Calculated properties

compound & space group & functional & remark & result \\
\hline
YNiAl & No. 189 & DFT-r2SCAN & metallic, and in good metals electrons carry most of the heat & electronic heat conductivity λ$_e$ at room temperature by the Wiedemann–Franz–Lorenz law 19 W/(m·K); bulk modulus divided by modulus of rigidity 2.62; longitudinal wave velocity 5.27 km s⁻¹; transverse elastic wave velocity v$_t$ 2.65 km s⁻¹; average sound speed v$_{avg}$ 2.97 km s⁻¹; Debye temp. 338 K; glass limit of κ$_{lat}$ 0.86 W/(m·K) \\
Ti$_2$Si$_2$O$_7$ & No. 12 & r2SCAN+U & - & Néel point 21 K; T$_{MF}$ 43 K; paramagnetic Curie temperature θ$_p$ -43 K; energy width of the spin-wave spectrum 23 meV; maximum magnon velocity 8.5 km s⁻¹; slowest magnon speed 1.9 km s⁻¹ \\
Zn$_7$Ga & No. 139 & DFT-r2SCAN & - & Zn 3d orbital occupancy per atom 10; centre of gravity of the occupied Zn 3d states with respect to the Fermi energy -7.89 eV; Ga 4s orbital occupancy per atom 1.7; centre of gravity of the occupied Ga 4s states with respect to the Fermi energy -6.59 eV; Ga 4p orbital occupancy per atom 3.4; centre of gravity of the occupied Ga 4p states with respect to the Fermi energy -4.06 eV \\
Zr$_6$Mn$_2$Au & No. 71 & DFT-r2SCAN & - & density of electronic states at ε$_F$ 0.90 per eV per atom \\
Ba$_3$Sc$_2$WO$_9$ & No. 164 & DFT-r2SCAN & - & Ba 5p orbital occupancy per atom 5.9; occupied Ba 5p band centre relative to the VBM -10.58 eV; Sc 3d orbital occupancy per atom 1.3; occupied Sc 3d band centre relative to the VBM -2.19 eV; W 5d orbital occupancy per atom 3.1; occupied W 5d band centre relative to the VBM -4.34 eV \\
Hf$_2$ZrIrAg$_2$Al$_3$ & No. 38 & DFT-r2SCAN & - & average QTAIM atomic volume of Hf 15.2 Å³; average QTAIM atomic volume of Zr 15.1 Å³; average QTAIM atomic volume of Ir 34.2 Å³; average QTAIM atomic volume of Ag 27.4 Å³; average QTAIM atomic volume of Al 9.2 Å³ \\
In(IO$_3$)$_3$ & No. 148 & r2SCAN with spin–orbit coupling & - & spin splitting of the valence band 0.00 meV; valence-band linear Rashba/Dresselhaus spin-splitting coefficient 0.00 eV Å; magnitude of the conduction-band spin splitting 0.00 meV; conduction-band spin-splitting constant α 0.00 eV Å \\
La$_6$Au$_5$In & No. 71 & DFT-r2SCAN & - & average QTAIM atomic volume of La 23.3 Å³; average QTAIM atomic volume of Au 31.8 Å³; average QTAIM atomic volume of In 30.8 Å³ \\